TaSi (space group Pnma) was studied in rev-vdW-DF2 (remark: doubtful: it includes the strain energy of another functional's geometry), where its enthalpy of formation equals -0.33 eV per atom.
ordered Zr1.5Ti0.5N (space group Amm2) was studied in WC (remark: doubtful: it includes the strain energy of another functional's geometry), where its enthalpy of formation equals -1.38 eV per atom.